{"compound": "intermetallic Ti4ZnIn3", "space_group": "P4/mmm, tetragonal", "method": "r²SCAN", "crystallographic density D_x [g/cm³]": 6.78, "signed distance to the hull of all other phases (positive above) [meV/atom]": 6, "E_coh [eV per atom]": 3.69, "total density of states (TDOS) at E_F [per eV per atom]": 0.36}